| Formula | System | Functional | Hf-O distance (bond to the leaving group) [Å] | Hf-F distance (new bond) [Å] | Angle between the new bond and the bond to the leaving group [degrees] |
|---|---|---|---|---|---|
| intermediate in the aqueous cleavage of the Hf-O bond of Hf(OH)3-OHf(OH)3 (a cluster model of HfO2) by HF2⁻ with NH4⁺ | 3 further explicit waters, etchant at 1 mol/L, its parts already together, a path on which the metal first binds the new group; at this point: with the bond whole and a new group other than water on the metal | B3LYP-D4/C-PCM | 2.188 | 2.032 | 84 |